BuNH2 adsorbed on hydroxylated monoclinic HfO2(-111), with 2.3 terminal OH and 2.3 bridging OH per nm², coverage 0.76 per nm², intact / r2SCAN+rVV10 / shortest N(adsorbate)-Hf(surface) bond length 2.37 angstrom / minimum H-bond length, adsorbate N-H···O (H···acceptor distance) 1.94 angstrom / maximum adsorption-induced C–N bond length change 0.022 angstrom / maximum adsorption-induced N–H bond length change 0.014 angstrom